[r²SCAN+rVV10] Pt_4 on TiN(111) with the next N plane completely substituted by NH groups, lowest flat-lying form (remark: an idealized termination): shortest Pt-Pt distance within the cluster = 2.39 Å, shortest distance to a surface H atom = 1.89 Å, net Bader charge on the cluster = -0.76 e, net Hirshfeld spin moment on the cluster = 0.1 μB, adhesion energy against the free cluster frozen in this shape (positive if bound) = 3.10 eV
[r²SCAN+rVV10] adsorbed Pt cluster of size n = 2 on W(110), lowest flat-lying form: shortest Pt-Pt distance within the cluster = 2.88 Å, shortest distance to a surface W atom = 2.52 Å, net Bader charge on the cluster = -1.55 e, net Hirshfeld spin moment on the cluster = 0.0 μB, adhesion energy against the free cluster frozen in this shape (positive if bound) = 11.70 eV